## TaMnCo$_2$ (space group Fm$\bar{3}$m)
DFT-r2SCAN results
ΔE$_f$: -0.29 eV atom⁻¹

## Eu$_2$MoO$_4$ (space group Pbca)
r2SCAN+U results
bulk modulus B$_0$: 140 GPa

## RhZrSbSe$_5$ (space group P$\bar{1}$)
r2SCAN+rVV10 results
D$_{calc}$: 5.79 g cm⁻³
energy relative to competing phases: 134 meV/atom
cohesive energy E$_c$: 4.27 eV atom⁻¹

## Ti$_3$GaC (space group Cmcm)
PBEsol+DMFT at 600 K with a fixed double counting results
relative DMFT spectral weight of the magnetic ions at the poorer gap edge (taken as 0 for no gap or a gap set by a wide band): 0.00 %

## LaYIrO$_5$ (space group P2/m)
DFT-r2SCAN results
volume per atom: 14.3 Å3/atom

## ZrTi$_3$Cr$_2$Mn$_6$ (11$\bar{2}$1) surface (space group P3m1)
DFT-r2SCAN results
E$_{surf}$: 2.04 J/m2

## Sr3Cd2Pb2 (space group Immm)
DFT-r2SCAN results
ΔE$_f$: -0.56 eV atom⁻¹

## CaSc2O4 (space group Cmcm), (110) surface
DFT-r2SCAN results
E$_{surf}$: 1.38 J/m2

## Rh$_2$FeIn (space group P4/mmm), double counting: fixed, bands: r2scan, kelvin: 600
r2SCAN+DMFT at 600 K with a fixed double counting results
relative DMFT spectral weight of the magnetic ions at the poorer gap edge (taken as 0 for no gap or a gap set by a wide band): 0.00 %
site-averaged persistent magnetic moment μ_Fe in DMFT: 2.97 μ_B

## Ir$_2$SiO$_7$ (space group P222$_1$)
r2SCAN+rVV10 results
calculated electronic band gap: 0.00 eV

## ScVN$_2$ (space group I4$_1$/amd)
DFT-r2SCAN results
highest magnetic moment on any atom: 1.28 μ_B
magnetization: 0.00 T
Fermi-level spin polarization magnitude: 0.00 %
energy of the lowest non-ferromagnetic order relative to the ferromagnetic state: -141 meV per magnetic atom

## double perovskite LiBa$_2$ReO$_6$ (space group Fm$\bar{3}$m)
DD-r2SCANH with spin-orbit coupling results
calculated electronic band gap: 4.03 eV

## Fe$_2$VO$_5$ (space group Cc)
r2SCAN+U results
net spin moment: 0.00 μ_B/atom

## GaAl3Te6 (space group Pnma), no spin
r2SCAN+rVV10 results
D$_{calc}$: 4.85 g cm⁻³
cohesive energy E$_c$: 3.38 eV atom⁻¹

## Ti15MnC8 (space group R3m)
DFT-PBEsol results
volume per atom: 12.8 Å3/atom

## Ta4Mn5CoAl2 (space group Amm2), (001) surface
DFT-r2SCAN results
E$_{surf}$: 2.61 J/m2